| Formula | System | Theory | Remark | log10 of the equilibrium site occupancy (fraction of sites) by the intact molecule at 250 °C, neglecting reactions |
|---|---|---|---|---|
| methylated amorphous SiO2 (a model of SiOCH), with 2.8 Si-CH3 and 1.4 OH per nm² | benzaldehyde adsorbed, 1.45 nm² cell, gas at 10 Pa | transition-state theory on r²SCAN+rVV10 | not checked against measurements; a lower, reacted state exists; one patch of a glass that a learned potential made; the slab may have a lower form | -6.2 |